Simulation summary

crystal & case & method & remark & result \\
\hline
otherwise H-covered Si(001)-(2×1) with SB steps (nonrebonded) & reaction SiH4(g) → SiH3* + H* (dissociative adsorption) at two neighbouring atoms of a step's edge (bare Si and bare Si), 4.73 nm² simulation cell & transition-state theory on HSE06-D3(BJ)//r²SCAN+rVV10 & r2SCAN+rVV10 missed its lab check on barriers; a spin crossing wasn't calculated & log rate (base 10, s⁻¹ per free site) with the gas at 1 Torr as the initial state, at 400 °C 3.6; log rate (base 10, s⁻¹ per free site) with the gas at 1 Torr as the initial state, at 600 °C 3.4; log rate (base 10, s⁻¹ per free site) with the gas at 1 Torr as the initial state, at 800 °C 3.4; log rate (base 10, s⁻¹ per free site) with the gas at 1 Torr as the initial state, at 1000 °C 3.4; log₁₀ of the first-order rate constant for reaction from the adsorbed state, in s⁻¹, at 400 °C 9.9; log₁₀ of the first-order rate constant for reaction from the adsorbed state, in s⁻¹, at 600 °C 10.1 \\
N on O's site in amorphous In-Ga-Zn oxide (In:Ga:Zn = 3:1:1) & at an O site originally bonded to Ga at 1.87 Å, In at 2.18 Å, In at 2.25 Å, In at 2.30 Å, Fermi level at the conduction band minimum, against ½N2 and ½O2 & hybrid DFT (HSE06) & a learned potential made the glass; not checked against measurements, and a related check on crystals missed; one site in one model & ΔE$_f$ (charge +1) 5.91 eV; ΔE$_f$ (charge -1) 3.98 eV \\